crystal  space group  case  theory  remark  result
CdSe  F-43m  in shear on (111) along [11-2], other stresses relaxed  RPBE  the same calculation in r2SCAN missed its lab check; another distortion may set in much earlier  ideal shear strength τ_max (first peak of true stress vs. strain) 2.56 GPa
cubic ruthenium monosilicide  Pm-3m  sheared along [1-10] on (110), cell otherwise free to relax  r²SCAN  this method missed its lab check; in r2SCAN an instability sets in before the peak  ideal shear strength τ_max (first peak of true stress vs. strain) 21.9 GPa; ratio of ideal shear strength to shear modulus 0.110